* TaCr2AlC2 [No. 194], double counting: fixed, bands: r2scan, kelvin: 600: r2SCAN+DMFT at 600 K with a fixed double counting minimum of the magnetic-ion character at the VBM and at the CBM (DMFT, 0 if gapless or if the gap is set by a wide band) 0.00 %